DFT results

amorphous WO3 with 4.1 OH per nm² (a model of tungsten's native oxide), reaction Mo(C6H6)2 → C12H11Mo* + H* (by C-H scission), 1.46 nm² cell | r2SCAN+rVV10 (remark: one patch of a glass that a learned potential made; the path was followed in a higher electronic state) | final-state (FS) bond length of the new H–O bond 0.97 Å | final-state (FS) bond length of the new C–W bond 2.24 Å
SiOCH-like methylated a-SiO₂ (2.8 Si-CH₃/nm², 1.4 OH/nm²) after MoOF₄ has reacted with surface O-H to give surface O-MoOF₃ and release HF, reaction MoOF3* + H2 → MoHF3(OH)*, 1.45 nm² supercell | r2SCAN+rVV10 (remark: one patch of a glass that a learned potential made; the reference surface relaxed to a lower form; the slab may have a lower form) | final-state (FS) bond length of the new H–O bond 0.98 Å | final-state (FS) bond length of the new Mo–H bond 1.67 Å
a-HfO₂ surface (6.7 OH·nm⁻²) in the final state of MoF₆ → MoF₅* + F* (whose relaxed geometry includes transfer of one O from the surface to Mo), reaction MoOF5* + H2 → MoHF5(OH)*, 1.19 nm² supercell | r2SCAN+rVV10 (remark: one patch of a glass that a learned potential made; the precursor's own reaction is doubtful) | final-state (FS) bond length of the new H–O bond 0.97 Å | final-state (FS) bond length of the new Mo–H bond 1.65 Å